Formula; Space group; Method; Result
V-Cr compound VCr3; Immm, no. 71; MACE-MPA-0 (machine-learned potential); atomic volume 12.2 Å³ per atom
ZnCdAs4 (zinc cadmium arsenide); P2/m, no. 10; DFT (r2SCAN); "calculated density 6.431 g/cm³; mean distance to the closest neighbouring atom 2.656 angstrom; mean interatomic distance between cadmium and its 6 nearest neighbouring atoms 2.868 angstrom; mean interatomic distance between zinc and its 6 nearest neighbouring atoms 2.772 angstrom"